First-principles data

formula & system & functional & remark & C_Q(¹⁷O) [MHz] \\
\hline
amorphous form of InGaZnO4 & O atom (bonded to 1 Ga and 3 Zn; 2.71 Å from the defect) at an O vacancy (charge 0; the missing O was bonded to 1 In, 1 Ga and 2 Zn; nearest metals Ga at 1.5 Å, Zn at 1.7 Å, In at 2.3 Å, Zn at 2.6 Å and Zn at 3.3 Å) & LAK on r2SCAN geometries & such values missed their lab check; a learned potential made the glass & -2.13 \\